Simulation summary

lithium vanadium molybdenum oxide (LiVMoO6) [Cm, monoclinic]
functional: r2SCAN
energy above the convex hull: 11 meV/atom
E_coh: 5.53 eV/atom
ρ: 3.96 g/cm^3